crystal  system  functional  remark  result
Cl-terminated Si(001)-(2×1)  reaction SiH4(g) + Cl* → SiH3* + HCl(g) (exchange with a surface group; the two bonds swap partners) at a surface Si atom, 2.36 nm² simulation cell  transition-state theory on HSE06-D3(BJ)//r2SCAN+rVV10  not checked against measurements; other bonds change too  common logarithm of the barrier-crossing frequency per free site, in s⁻¹, from the gas at 1 Torr and 400 °C -10.0; common logarithm of the barrier-crossing frequency per free site, in s⁻¹, from the gas at 1 Torr and 600 °C -6.9; common logarithm of the barrier-crossing frequency per free site, in s⁻¹, from the gas at 1 Torr and 800 °C -4.9; common logarithm of the barrier-crossing frequency per free site, in s⁻¹, from the gas at 1 Torr and 1000 °C -3.6
hydroxylated α-cristobalite SiO2(101) with 4.9 single silanols per nm²  etch step (*O)3SiF + FNO(g) → (*O)2SiF2 + *ONO (FNO breaking the Si-O back bond), in-plane supercell area: 1.63 nm2  transition-state theory on rev-vdW-DF2//r2SCAN+rVV10  r2SCAN+rVV10 missed its lab check on barriers; a lower path may exist  log10 of the gas-surface reaction rate per open site in s⁻¹ at 1 Torr and 25 °C, gas phase as the initial state -7.2; log10 of the gas-surface reaction rate per open site in s⁻¹ at 1 Torr and 250 °C, gas phase as the initial state -3.8; log10 of the gas-surface reaction rate per open site in s⁻¹ at 1 Torr and 600 °C, gas phase as the initial state -1.8; common logarithm of the elementary-step rate constant in s⁻¹ at 25 °C, referenced to the adsorbed state -3.3; common logarithm of the elementary-step rate constant in s⁻¹ at 250 °C, referenced to the adsorbed state 2.9; common logarithm of the elementary-step rate constant in s⁻¹ at 600 °C, referenced to the adsorbed state 6.2
clean Si0.5Ge0.5(001)-(2×1) strained to Si (−2.0%)  reaction PH3(g) → PH2* + H* (dissociative adsorption) at the two atoms of one dimer (bare Si and bare Si), 2.36 nm² simulation cell  transition-state theory on rev-vdW-DF2//r2SCAN+rVV10  r2SCAN+rVV10 missed its lab check on barriers; one random arrangement of the alloy  common logarithm of the barrier-crossing frequency per free site, in s⁻¹, from the gas at 1 Torr and 400 °C 4.2; common logarithm of the barrier-crossing frequency per free site, in s⁻¹, from the gas at 1 Torr and 600 °C 3.8; common logarithm of the barrier-crossing frequency per free site, in s⁻¹, from the gas at 1 Torr and 800 °C 3.6; common logarithm of the barrier-crossing frequency per free site, in s⁻¹, from the gas at 1 Torr and 1000 °C 3.5; log k (base 10, s⁻¹) referenced to the adsorbed state, T = 400 °C 6.5; log k (base 10, s⁻¹) referenced to the adsorbed state, T = 600 °C 7.9